{"compound": "InCu₄Mg", "space_group": "F4̄3m", "method": "r2SCAN with the coupling to phonons", "r2SCAN Sommerfeld coefficient [mJ/(mol K²)]": 8.45}
{"compound": "BiSc₂O", "space_group": "P4/nmm", "method": "r2SCAN with the coupling to phonons", "r2SCAN Sommerfeld coefficient [mJ/(mol K²)]": 5.49}
{"compound": "Cu7Ge3", "space_group": "C2/m", "method": "r2SCAN with the coupling to phonons", "r2SCAN Sommerfeld coefficient [mJ/(mol K²)]": 9.65}
{"compound": "ZrCu2Cd", "space_group": "Fm-3m", "method": "r2SCAN with the coupling to phonons", "r2SCAN Sommerfeld coefficient [mJ/(mol K²)]": 3.91}
{"compound": "YPt7Ge2", "space_group": "I4/mmm", "method": "r2SCAN with the coupling to phonons", "r2SCAN Sommerfeld coefficient [mJ/(mol K²)]": 7.29}
{"compound": "CaCuAs2", "space_group": "Pnma", "method": "r2SCAN with the coupling to phonons", "r2SCAN Sommerfeld coefficient [mJ/(mol K²)]": 7.41}
{"compound": "Sc3Ti5N8", "space_group": "R-3m", "method": "r2SCAN with the coupling to phonons", "r2SCAN Sommerfeld coefficient [mJ/(mol K²)]": 20.52}
{"compound": "Sc₃SbSe₂", "space_group": "P3̄m1", "method": "r2SCAN with the coupling to phonons", "r2SCAN Sommerfeld coefficient [mJ/(mol K²)]": 11.64}